First-principles data

Compound & Space group & Theory & Mg vacancy migration barrier [eV] \\
\hline
RbMgBO$_{3}$ & P2$_{1}$3, No. 198 & r²SCAN (on a learned potential's structures, which DFT didn't relax again where its forces were small, with any size correction from that potential's own relaxations) & 3.96 \\